{"compound": "lonsdaleite Ge", "system": "biaxial ε∥ = -2.4%, (10-10) plane", "method": "LDA", "strain energy per atom [meV per atom]": 13.49, "average in-plane stress (tensile positive) [GPa]": -4.005}
{"compound": "A15 Zr3Sn", "method": "revPBE", "density of states N(E) averaged over approximately EF ± 0.2 eV [states/eV per atom]": 1.403}